DFT results

Si(110)-Cl surface, reaction SiH2(g) + Cl* → SiH2Cl* (insertion in a surface bond) at a surface Si atom, slab model with a 1.25 nm² lateral cell by HSE06-D3(BJ)//r2SCAN+rVV10 (remark: not checked against measurements; a structure isn't fully relaxed; includes the strain of a crowded layer) => adsorption energy before reaction (negative if bound) -0.52 eV, energy of the product relative to the separated reactants -2.72 eV
amorphous SiO2 surface bearing 4.1 OH per square nanometre, etch step (*O)3Si(OH) + HF(g) → (*O)2SiF(OH) + *OH (HF breaking the Si-O back bond), initial Si site coordination: 4 O at 1.59/1.61/1.64/1.65 Å, A_cell = 1.45 nm² by r2SCAN+rVV10 (remark: not checked against measurements; one patch of a glass that a learned potential made; one site of one small amorphous model; the surface is metastable, as it has a lower form) => adsorption energy before reaction (negative if bound) -0.74 eV, E(product) − E(separated reactants) -0.21 eV, energy change of reaction from isolated reactants to product, best site found -1.44 eV
hydrogen-passivated germanium (001) surface with 2×1 periodicity, reaction GeH4(g) + H* → GeH3* + H2(g) (exchange with a surface group; the molecule's Ge atom gives one of its own H atoms to the leaving group, and takes the surface's) at a surface Ge atom, slab model with a 2.56 nm² lateral cell by rev-vdW-DF2//r2SCAN+rVV10 (remark: not checked against measurements) => adsorption energy before reaction (negative if bound) -0.19 eV, overall reaction energy, from separated reactants to separated products -0.47 eV, reaction energy from separated reactants to adsorbed products, before desorption -0.50 eV, energy needed to release the adsorbed product into the gas phase 0.03 eV
β-Si3N4(0001) with 6.0 F and 6.0 NH per nm², etch step (*N)2(*NH)SiF + H2O(g) → (*N)2SiF(OH)···*NH2 (H2O adding across the Si-N back bond (to *NH)), 1.50 nm² cell by HSE06-D3(BJ)//r2SCAN+rVV10 with a ωB97M-V cluster correction (remark: not checked against measurements) => reactant adsorption energy (negative if bound) -0.37 eV, E(product) − E(separated reactants) 0.66 eV
stepped 4H-SiC(0001) surface with bilayer steps, H-terminated except at the reaction site, reaction SiH2Cl2(g) → SiHCl2* + H* (dissociative adsorption; SiHCl2 goes to the C atom and H to the Si atom) at an atom of a step's edge and the lower terrace's nearest (bare C and bare Si), slab model with a 2.62 nm² lateral cell by HSE06-D3(BJ)//r2SCAN+rVV10 (remark: not checked against measurements) => adsorption energy before reaction (negative if bound) -0.69 eV, energy of the product relative to the separated reactants -3.73 eV
dimerized Si0.5Ge0.5(100)-(2×1) with all dimer atoms singly capped by hydrogen, etch step (*Si)2Si(OH)2 + H2O(g) → (*Si)Si(OH)3 + *SiH (H2O breaking the Si-Si back bond; once the site has reacted with 1 H2O), 1.22 nm² surface cell, reaction at Si breaking its 2.36 Å bond, initial-state bond distances 1.64 Å (O), 1.65 Å (O), 2.36 Å (Si) and 2.36 Å (Si) by HSE06-D3(BJ)//r2SCAN+rVV10 with a CCSD(T) cluster correction (remark: not checked against measurements; one random arrangement of the alloy) => reactant adsorption energy (negative if bound) -0.48 eV, E(product) − E(separated reactants) -0.92 eV
InF3 (01-12), ligand transfer F* + BCl3 → Cl* + BFCl2, which hands Cl to a top In atom (originally bonded to 6 F), periodic surface cell, 1.17 nm² in area by ωB97M-V//r2SCAN+rVV10 (remark: not checked against measurements) => adsorption energy before reaction (negative if bound) -1.14 eV, net reaction energy including product desorption, relative to the separated reactants -0.95 eV, reaction energy from the separated reactants to the adsorbed products, before desorption -1.26 eV, energy of the desorbed gaseous product relative to its adsorbed state 0.31 eV